| Crystal | Case | Functional | Remark | Result |
|---|---|---|---|---|
| polar orthorhombic (Pca21) ZrO2 with Sc on 6.25% of the cation sites and Cl on 3.12% of the anion sites | stress-free, one quasi-random Zr30Sc2O62Cl2 cell | r2SCAN+rVV10 | - | mean static dielectric constant at fixed strain 25.7; εa at fixed strain (static, long axis) 22.2; clamped static relative permittivity along b 26.8; static relative permittivity εr along the polar c-axis at constant strain 28.2 |
| HfO2:Sn (6.25 cat%) in the monoclinic P21/c phase | film constrained in plane to the (001) net of the polar phase, biaxially strained by 0%, own lowest-energy orientation, alloy modeled by one Hf30Sn2O64 SQS | r2SCAN meta-GGA | not checked against measurements | mean static dielectric constant at fixed strain 17.6; static permittivity normal to the film at fixed strain, with its long axis along the film's normal and its twofold axis in the film's plane 14.9; average ion-clamped dielectric constant ε∞ 4.57; lowest principal clamped static permittivity ε^S 14.5; second-largest principal static permittivity at constant strain 19.0; ε_max^S (static, largest principal value) 19.4 |
| monoclinic HfO2 (P21/c) alloyed with La and P at 6.25% and 6.25% of the metal sites, respectively | stress-free, Hf28La2P2O64 SQS supercell, one configuration | DFT-LDA | - | mean static dielectric constant at fixed strain 17.9; lowest principal clamped static permittivity ε^S 15.3; second-largest principal static permittivity at constant strain 17.4; ε_max^S (static, largest principal value) 20.9 |
| TiO2/ZrO2 superlattice (rutile phase, (101) stacking) | 1 and 3 cation planes in turn, stress-free, space group Pc, the ideal rutile cell's axes, single domain at 0 K and fixed strain | r2SCAN+rVV10 with PBEsol's Born charges and ε∞ | this method missed its lab check; the cell is polar, so this may be a frozen ferroelectric's response; undoped rutile TiO2 comes out much too soft | mean static relative permittivity 39.5; static permittivity ε⊥ perpendicular to the layers 42.8; static relative permittivity along the a axis 35.5; static dielectric constant along b 41.9; εc(0) 41.1 |
| monoclinic HfO2 (P21/c) alloyed with Al and V at 9.38% and 9.38% of the metal sites, respectively | stress-free, Hf26Al3V3O64 SQS supercell, one configuration | HSE06 hybrid DFT | - | mean static dielectric constant at fixed strain 19.5; lowest principal clamped static permittivity ε^S 15.4; second-largest principal static permittivity at constant strain 20.5; ε_max^S (static, largest principal value) 22.7 |
| rutile TiO2 with 1 Y for Ti and 1 Sb for Ti in 16 formula units | lowest arrangement found, stress-free, space group Cm, the ideal rutile cell's axes a ≤ b, single domain at 0 K and fixed strain | DFT (PBEsol) | the same calculation in r2SCAN+rVV10 missed its lab check; the rutile cell can't hold a distortion that may lower it; a very soft mode makes the permittivity uncertain along one axis; functionals disagree on how polar it is; the cell is polar, so this may be a frozen ferroelectric's response; undoped rutile TiO2 comes out much too soft | mean static relative permittivity 222; static relative permittivity along the a axis 268; static dielectric constant along b 268; εc(0) 128 |
| Ca-doped rock-salt BaO (4 Ca replacing Ba in 16 formula units) | one SQS supercell relaxed to zero stress, P1 symmetry, apc ≤ bpc ≤ cpc, monodomain, fixed-strain response at T = 0 K | DFT (PBEsol) | the same calculation in r2SCAN+rVV10 missed its lab check; the cell is polar, so this may be a frozen ferroelectric's response | mean static relative permittivity 40.2; static relative permittivity along the a axis 55.8; static dielectric constant along b 38.7; εc(0) 26.2 |
| Hf0.5Zr0.5O2 (polar orthorhombic, No. 29) doped with La and Ta on 6.25% and 6.25% of the cation sites respectively | (001) film, in-plane biaxial strain +2%, a single quasi-random Hf14Zr14La2Ta2O64 configuration | DFT (PBEsol) | not checked against measurements | mean static dielectric constant at fixed strain 30.0; κ along the surface normal of the film (static, fixed strain) 29.9; average ion-clamped dielectric constant ε∞ 5.35; εa at fixed strain (static, long axis) 24.0; clamped static relative permittivity along b 36.0; static relative permittivity εr along the polar c-axis at constant strain 29.9 |
| tetragonal (P42/nmc) ZrO2 with Al on 12.5% of the cation sites and compensating vacancies on 3.12% of the O sites | clamped to the polar phase's (001) plane at 0% biaxial strain, in its own lowest orientation, one quasi-random Zr28Al4O62 cell | DFT (PBEsol) | the same calculation in r2SCAN+rVV10 missed its lab check; the tetragonal cell is distorted, and is tetragonal only on average | mean static dielectric constant at fixed strain 30.0; ε⊥ at constant strain (4-fold axis in-plane) 34.6; lowest principal clamped static permittivity ε^S 22.4; second-largest principal static permittivity at constant strain 30.6; ε_max^S (static, largest principal value) 37.1 |
| polar orthorhombic (Pca21) HfO2 with Sr on 3.12% of the cation sites and W on 3.12% of the cation sites | stress-free, one quasi-random Hf30SrWO64 cell | r2SCAN meta-GGA | - | mean static dielectric constant at fixed strain 23.1; εa at fixed strain (static, long axis) 20.1; clamped static relative permittivity along b 25.2; static relative permittivity εr along the polar c-axis at constant strain 23.9 |
| polar orthorhombic (Pca21) ZrO2 with Sc on 6.25% of the cation sites and H on 3.12% of the anion sites | stress-free, Zr30Sc2O62H2 SQS supercell, one configuration | HSE06 hybrid DFT | - | mean static dielectric constant at fixed strain 24.1; εa at fixed strain (static, long axis) 20.5; clamped static relative permittivity along b 25.5; static relative permittivity εr along the polar c-axis at constant strain 26.3 |
| polar orthorhombic (Pca21) Hf0.5Zr0.5O2 with Y on 3.12% of the cation sites and F on 1.56% of the anion sites | stress-free, Zr16Hf15YO63F SQS supercell, one configuration | HSE06 hybrid DFT | - | mean static dielectric constant at fixed strain 22.6; εa at fixed strain (static, long axis) 19.6; clamped static relative permittivity along b 24.3; static relative permittivity εr along the polar c-axis at constant strain 23.9 |
| P21/c ZrO2 with S substituting for 1.56% of the anions | no applied stress or strain, modeled with a Zr32O63S cell | r2SCAN+rVV10 | - | mean static dielectric constant at fixed strain 20.6; lowest principal clamped static permittivity ε^S 16.8; second-largest principal static permittivity at constant strain 21.5; ε_max^S (static, largest principal value) 23.6 |
| tetragonal P42/nmc Hf0.75Zr0.25O2 with Sc substituting 12.5% of the cation sites and charge-compensating vacancies on 3.12% of the O sites | stress-free, Hf21Zr7Sc4O62 SQS supercell, one configuration | DFT-LDA | the same calculation in r2SCAN+rVV10 missed its lab check | mean static dielectric constant at fixed strain 38.7; lowest principal clamped static permittivity ε^S 22.2; second-largest principal static permittivity at constant strain 40.7; ε_max^S (static, largest principal value) 53.2 |
| Sc-doped BaZrO3 perovskite with 1 Sc on Zr sites and 1 interstitial hydrogen per 8 f.u. | 0 K clamped monodomain response, lowest-energy atomic arrangement found, zero-stress geometry in Pm, axes apc ≤ bpc ≤ cpc | r2SCAN+rVV10 with PBEsol's Born charges and ε∞ | this method missed its lab check | mean static relative permittivity 42.3; static relative permittivity along the a axis 40.2; static dielectric constant along b 45.5; εc(0) 41.3 |
| anatase TiO2 with 3 V for Ti and 1 Li for Ti in 16 formula units | lowest arrangement found, stress-free, space group P1, the ideal anatase cell's axes a ≤ b, single domain at 0 K and fixed strain | DFT-LDA | the same calculation in r2SCAN+rVV10 missed its lab check; the cell is polar, so this may be a frozen ferroelectric's response | mean static relative permittivity 52.1; static relative permittivity along the a axis 70.8; static dielectric constant along b 58.4; εc(0) 26.9 |
| monoclinic HfO2 (P21/c) alloyed with Ca and Mo at 3.12% and 3.12% of the metal sites, respectively | stress-free, Hf30CaMoO64 SQS supercell, one configuration | DFT (PBEsol) | - | mean static dielectric constant at fixed strain 19.1; lowest principal clamped static permittivity ε^S 15.5; second-largest principal static permittivity at constant strain 19.9; ε_max^S (static, largest principal value) 21.9 |
| Sc-doped BaTiO3 perovskite with 1 Sc on Ti sites and 1 interstitial hydrogen per 8 f.u. | most stable configuration found, fully relaxed, P1 symmetry, pseudocubic a ≤ b ≤ c, clamped single-domain values at 0 K | DFT-LDA | the same calculation in r2SCAN+rVV10 missed its lab check; functionals disagree over twofold along one direction; the cell is polar, so this may be a frozen ferroelectric's response | mean static relative permittivity 79.2; static relative permittivity along the a axis 144; static dielectric constant along b 58.2; εc(0) 36.0 |
| tetragonal (P42/nmc) ZrO2 with Ga on 3.12% of the cation sites and V on 3.12% of the cation sites | stress-free, one quasi-random Zr30GaVO64 cell | DFT-LDA | the same calculation in r2SCAN+rVV10 missed its lab check | mean static dielectric constant at fixed strain 36.3; lowest principal clamped static permittivity ε^S 23.2; second-largest principal static permittivity at constant strain 40.0; ε_max^S (static, largest principal value) 45.7 |
| BaZrO3 (perovskite, 8 f.u. cell, 4 Sn in place of Zr) | constant-strain, single-domain values at 0 K for one stress-free quasirandom P2/m structure, pseudocubic axes ordered a ≤ b ≤ c | DFT-LDA | the same calculation in r2SCAN+rVV10 missed its lab check; its symmetry isn't settled | mean static relative permittivity 29.0; static relative permittivity along the a axis 28.7; static dielectric constant along b 29.4; εc(0) 28.8 |
| (001)-oriented anatase TiO2/SiO2 superlattice | 5 and 1 cation planes in turn, stress-free, space group C2, the ideal anatase cell's axes a ≤ b, single domain at 0 K and fixed strain | DFT-LDA | the same calculation in r2SCAN+rVV10 missed its lab check; functionals give different space groups | mean static relative permittivity 27.7; static permittivity ε⊥ perpendicular to the layers 18.4; static relative permittivity along the a axis 32.3; static dielectric constant along b 32.3; εc(0) 18.4 |
| monoclinic HfO2 (P21/c) alloyed with Sr and W at 6.25% and 6.25% of the metal sites, respectively | stress-free, Hf28Sr2W2O64 SQS supercell, one configuration | r2SCAN+rVV10 | - | mean static dielectric constant at fixed strain 19.2; lowest principal clamped static permittivity ε^S 15.5; second-largest principal static permittivity at constant strain 20.3; ε_max^S (static, largest principal value) 21.6 |
| Tb-substituted m-phase ZrO2 (P21/c) with a Tb cation fraction of 18.8% and a compensating O-vacancy fraction of 4.69% | stress-free, Zr26Tb6O61 SQS supercell, one configuration | DFT-LDA | - | mean static dielectric constant at fixed strain 18.6; lowest principal clamped static permittivity ε^S 16.5; second-largest principal static permittivity at constant strain 19.1; ε_max^S (static, largest principal value) 20.3 |
| monoclinic HfO2 (P21/c) alloyed with Al and Mo at 6.25% and 3.12% of the metal sites, respectively | stress-free, Hf29Al2MoO64 SQS supercell, one configuration | r2SCAN+rVV10 | - | mean static dielectric constant at fixed strain 18.0; lowest principal clamped static permittivity ε^S 14.7; second-largest principal static permittivity at constant strain 18.7; ε_max^S (static, largest principal value) 20.7 |